Simulation summary

1. Cu2ZnSiSe3S (P1), bands: hse06, direction: fastest, kelvin: 300, field: 20, length: 50, mass: 0.18, screening: 0.038: ensemble Monte Carlo (on r2SCAN's valleys corrected by HSE06, with an input set by hand) (remark: with an input chosen by hand) electron v_avg from x = 0 to 50 nm under an applied field of 20 kV/cm 0.80 10⁷ cm/s, electron mobility parallel to the electric field (Monte Carlo) 640 cm² V⁻¹ s⁻¹
2. Ca2Au6Si(111) slab (Fm-3m): r2SCAN surface energy 0.66 J/m²
3. Ga3AlN4 (Pm): HSE06 m*_DOS,h (HSE06) 1.77 mₑ, Nv*K* for holes (HSE06) 1.4, smallest eigenvalue of the HSE06 hole effective mass tensor 1.00 mₑ, HSE06 hole effective mass along the heaviest direction 2.05 mₑ, minimum same-k energy spacing between the topmost valence band and the next near the valence band maximum in HSE06 0.00 eV, assured HSE06 complexity factor for holes 1.4
4. C-type lutetium oxide: r2SCANh calculated minimum direct band gap 5.05 eV, calculated band gap with SOC 4.95 eV, mass per unit volume 9.52 g cm⁻³, energy above the lowest-energy combination of other phases -643 meV atom⁻¹ [experiment: band gap = 5.5 eV, band gap = 5.8 eV (cubic), density = 9.4 g/cm³ (powder)]